Zr5Ta4C5N4 (I4/mmm) | r2SCAN | mass per unit volume: 10.12 g/cm³ | E_compound − E_competing phases: 53 meV/atom | crystal binding energy relative to isolated atoms: 7.77 eV atom⁻¹ | electronic DOS g(EF): 0.26 per eV per atom
MgAu2HfO4 (Pbcn) | r2SCAN | mass per unit volume: 10.13 g/cm³ | E_compound − E_competing phases: 64 meV/atom | crystal binding energy relative to isolated atoms: 5.43 eV atom⁻¹
ScHf2N (P3m1) | r2SCAN | mass per unit volume: 10.15 g/cm³ | E_compound − E_competing phases: 28 meV/atom | crystal binding energy relative to isolated atoms: 6.46 eV atom⁻¹ | electronic DOS g(EF): 0.53 per eV per atom
Hf2Pd2SnSb (P-4m2) | r2SCAN+rVV10 | mass per unit volume: 10.71 g/cm³ | crystal binding energy relative to isolated atoms: 5.46 eV atom⁻¹ | electronic DOS g(EF): 0.359 per eV per atom
BaPb7Zr7TcO24 (R3) | r2SCAN | mass per unit volume: 7.88 g/cm³ | E_compound − E_competing phases: 35 meV/atom | crystal binding energy relative to isolated atoms: 6.05 eV atom⁻¹
AgBi8Sc7(BO3)16 (P-1) | r2SCAN | mass per unit volume: 5.50 g/cm³ | E_compound − E_competing phases: 9 meV/atom | crystal binding energy relative to isolated atoms: 6.06 eV atom⁻¹
Sr4SnO6 (R-3c) | r2SCAN | mass per unit volume: 5.51 g/cm³ | E_compound − E_competing phases: 25 meV/atom | crystal binding energy relative to isolated atoms: 5.24 eV atom⁻¹
Ta28HgTe4Se4 (P-42m) | r2SCAN+rVV10 | mass per unit volume: 13.08 g/cm³ | E_compound − E_competing phases: 23 meV/atom | crystal binding energy relative to isolated atoms: 7.14 eV atom⁻¹ | electronic DOS g(EF): 0.64 per eV per atom
CsPaAs2 (R-3m) | r2SCAN+rVV10 | mass per unit volume: 6.51 g/cm³ | E_compound − E_competing phases: -51 meV/atom | crystal binding energy relative to isolated atoms: 4.43 eV atom⁻¹
CsInS2 (C2/c) | r2SCAN+rVV10 | mass per unit volume: 4.11 g/cm³ | E_compound − E_competing phases: -62 meV/atom | crystal binding energy relative to isolated atoms: 3.61 eV atom⁻¹
FeTi3O8 (Immm) | r2SCAN+U | mass per unit volume: 4.37 g/cm³ | E_compound − E_competing phases: 72 meV/atom
CuAlSi2P4 (Pc) | r2SCAN | mass per unit volume: 3.04 g/cm³ | E_compound − E_competing phases: 11 meV/atom | crystal binding energy relative to isolated atoms: 4.20 eV atom⁻¹
KNaS4 (I-42d) | r2SCAN+rVV10 | mass per unit volume: 2.14 g/cm³ | E_compound − E_competing phases: 7 meV/atom | crystal binding energy relative to isolated atoms: 3.16 eV atom⁻¹
NaLiRh5CuAu4In20 (Cm) | r2SCAN | mass per unit volume: 9.05 g/cm³ | E_compound − E_competing phases: 34 meV/atom | crystal binding energy relative to isolated atoms: 3.33 eV atom⁻¹ | electronic DOS g(EF): 0.39 per eV per atom
Na2SiH6 (P4_2/mnm) | r2SCAN | mass per unit volume: 1.35 g/cm³ | E_compound − E_competing phases: 22 meV/atom | crystal binding energy relative to isolated atoms: 2.43 eV atom⁻¹
Y3TaN4 (C2/m) | r2SCAN | mass per unit volume: 7.91 g/cm³ | E_compound − E_competing phases: 57 meV/atom | crystal binding energy relative to isolated atoms: 6.69 eV atom⁻¹ | electronic DOS g(EF): 0.23 per eV per atom